Zn transport along the Σ7 symmetric tilt grain boundary of fcc Al (boundary plane (321), tilt axis [-111])
functional: RPBE
remark: the same calculation in r2SCAN missed its lab check
migration barrier of the pair of substitutional Zn and a vacancy on Al sites (along [-111]): 0.47 eV
migration barrier of the pair of substitutional Zn and a vacancy on Al sites (along [1-45]): 0.55 eV
migration barrier of the Zn interstitial or interstitialcy (along [-111]): 0.69 eV
migration barrier of the Zn interstitial or interstitialcy (along [1-45]): 0.76 eV